GeSi5N8 in Pm, -3% biaxial strain in the (010) plane; rev-vdW-DF2; average electron effective mass 0.50 m_0